Computed values

r2SCAN gives an In atom (bonded to 5 O; to 6 O without the defect; 2.52 Å from the defect) at an O vacancy with one H 2.6 Å away (charge -1; as H on metal; the missing O was bonded to 3 In; the metals nearest to the vacant site are In at 1.6 Å, In at 2.2 Å, In at 2.5 Å, In at 2.8 Å and Ga at 3.0 Å) in amorphous In-Ga oxide (In:Ga = 3:1) (remark: not checked against measurements; a learned potential made the glass; it may ionize in a larger cell; metals trap two of the electrons, and in HSE06 such forms are almost never as stable as charge +1; without the cell's charged background, about 0.2 eV higher per unit of positive charge; with the core hole its sign may differ) an initial-state In 1s core-level binding energy shift relative to the In average in the defect-free film of 0.57 eV and a ΔEB(In 1s, initial state) with respect to the same site in the defect-free cell of 0.40 eV.
r²SCAN-D4//ωB97X-D3(BJ) predicts that the reactant complex of the gas-phase abstraction MoH2(EtCp)2 + OH → MoH2(cyclo[C(CH2CH2)CHCHCHCH])(EtCp) + H2O (doublet) (remark: not checked against measurements) has a 298 K enthalpy referenced to the isolated reactants of -156.8 kJ mol⁻¹.
r2SCAN predicts that an O atom (bonded to 3 In and 1 Zn; 3.49 Å from the defect) at interstitial H (charge +1; as a hydroxyl; nearest metals Ga at 2.2 Å, Zn at 2.4 Å, Zn at 2.6 Å, Ga at 2.9 Å and In at 2.9 Å) in amorphous In-Ga-Zn oxide (In:Ga:Zn = 2:1:3) (remark: not checked against measurements; a learned potential made the glass; without the cell's charged background, about 0.2 eV higher per unit of positive charge; with the core hole its sign may differ) has an initial-state O 1s core-level binding energy shift relative to the O average in the defect-free film of 0.09 eV and a ΔEB(O 1s, initial state) with respect to the same site in the defect-free cell of 0.13 eV.
PBEsol ΔSCF on r²SCAN geometries gives Ag on Cd's site next to P on Te's site in zinc-blende CdTe (space group F-43m) (charge +2, atom: Ag with 1 P at 2.33 Å and 1 Te at 2.59 Å, part of the defect) (remark: such values missed their lab check, which had only other elements) an Ag 3d BE shift referenced to the silver-on-cadmium defect with charge -1 of 1.26 eV.
r2SCAN predicts that Heᵢ diffusion in niobium trialuminide (NbAl₃) (space group I4/mmm, tetragonal) (He adjacent to 3 Al and 1 Nb at the highest saddle for diffusion parallel to the (001) plane) (remark: rough, from a coarse k-mesh) has a trace of the relaxation volume tensor of 9.2 Å3.
harmonic transition-state theory on RPBE//rev-vdW-DF2 predicts that the reaction MoH2Cp2* → MoH2(Cp)* + (Cp)* on Mo(110) precovered with 1.7 (Cp) per nm² (1.75 nm² cell) (remark: may be too fast, as any rise to the separated fragments isn't counted) has a log10 γ (reaction probability per gas-phase collision with the surface, no blocking by the layer, 300 °C) of 0.0.
HSE06 ΔSCF on r²SCAN+rVV10 geometries predicts that an O atom (in C2H5O; bonded to C, and to 2 Hf of the surface) of reacted Si(OEt)4 (split into C6H15O3Si (on Hf and O) and C2H5O (on Hf)) on clean monoclinic HfO₂(001) surface (at a coverage of 0.95/nm²) (remark: not checked against measurements; the surface is metastable, as it has a lower form; other products may be lower) has an O 1s core-level shift (CLS) referenced to O bonded to C and Si in gas-phase tetraethoxysilane of -0.47 eV.
DD-PBE0 on HSE06 geometries gives Mn incorporated on the Si sublattice in zinc blende Si₀.₅Ge₀.₅ (space group F4̄3m, cubic) (an ordered alloy, charge -2, spin 5/2, about Td symmetry, nucleus: Mn with 4 Ge at 2.46 Å, part of the defect and with the most spin) (remark: not checked against measurements) a manganese-55 quadrupolar coupling constant of 0.00 MHz.
PBEsol predicts that the band of the symmetric C-H stretch of CH2 bonded to C and N (one mode per cell) at the reacting site after the step O-H* + (O)2Hf(NEtMe)2* → (O)3Hf(NEtMe)* + HNEtMe (earlier: Hf(NEtMe)4 binds at O-H and loses NEtMe as HNEtMe, then the grafted group loses NEtMe as HNEtMe to another O-H) on a-SiO₂ surface at a coverage of 4.1 OH/nm² (simulation cell of 1.5 nm²) (remark: one small patch, and a learned potential made the glass; the product may have lower forms) has an average length of the bonds undergoing the stretching vibration of 1.111 angstrom.
DD-RSH-CAM predicts that interstitial W in Al7BN8 (space group Cm) (an ordered alloy) (remark: a lower state may be missing; spin-orbit coupling matters here, and is left out; less sure for a partly filled d or f shell; this method missed its lab check) has a (+/2+) double donor level above the valence band of 2.30 eV, a (+/2+) double donor level below the conduction band of 3.59 eV, a (0/+) donor level above the valence band of 2.87 eV and a (0/+) donor level below the conduction band of 3.02 eV.
r2SCAN gives monoclinic HfO₂ (P21/c) alloyed with Sn at 6.25% of the metal sites (coherent with the (001) plane of the polar phase at +2% biaxial strain, in its own most stable orientation, one SQS supercell (Hf₃₀Sn₂O₆₄)) (remark: not checked against measurements) a calculated band gap Eg (counting any defect levels) of 4.29 eV.
r2SCAN predicts that a pair made of a H interstitial and Hf incorporated on the Al sublattice in rhombohedral lanthanum aluminate (charge +1, C1 symmetry, local vibrational mode: the 4th highest of 4) (remark: may depend on the cell's size and k-points) has an inclination to the c axis of the motion of the hydrogen atom in the defect of 86 deg.
r²SCAN+rVV10 gives Ga₂SeTe₂ quintuple layer of α-In₂Se₃ type (Te-Ga-Te-Ga-Se from the top) (polar initial geometry, 4-coordinated metal lower and 6-coordinated metal upper, then relaxed) (remark: not checked against measurements; rough, as the gap is nearly or fully closed; the polar form is unstable; another form is lower than the polar one; a negative gap means that bands overlap) a calculated band gap Eg of -0.08 eV.
HSE06 on r²SCAN geometries predicts that an O atom (bonded to 4 In; 3.76 Å from the defect) at an O vacancy holding two H (charge +2; as one H on metal and a hydroxyl; the missing O was bonded to 3 In; nearest metals In at 2.2 Å, In at 2.3 Å, In at 2.4 Å, In at 3.2 Å and In at 3.2 Å) in amorphous In₂O₃ (remark: such values missed their lab check; a learned potential made the glass) has an oxygen-17 quadrupolar coupling C_Q of -2.19 MHz.
r2SCAN gives an O atom (bonded to 3 In; 3.81 Å from the defect) at an O vacancy holding one H (charge +1; as H on metal; the missing O was bonded to 4 In; nearest metals In at 2.1 Å, In at 2.2 Å, In at 2.6 Å, In at 2.6 Å and In at 3.7 Å) in a-InGaZnO (In:Ga:Zn = 3:1:1) (remark: such values missed their lab check; a learned potential made the glass) an oxygen-17 quadrupolar coupling C_Q of 5.49 MHz and a quadrupolar asymmetry parameter ηQ of 0.36.
DD-PBE0 on HSE06 geometries predicts that a pair made of Y incorporated on the Al sublattice and C incorporated on the O sublattice in α-alumina (charge +1, spin 1/2, about C1 symmetry, nucleus: O with 4 Al at 1.84 to 1.99 Å, 2.49 Å from the atom with the most spin) (remark: a lower, rearranged state exists) has an isotropic hyperfine parameter a for ¹⁷O of -23.9 MHz, an anisotropic ¹⁷O hyperfine coupling constant b (A∥ = a + 2b) of -9.94 MHz, a ¹⁷O quadrupolar coupling constant CQ of 2.55 MHz and a Voronoi atomic spin population ρ of 0.057 electrons.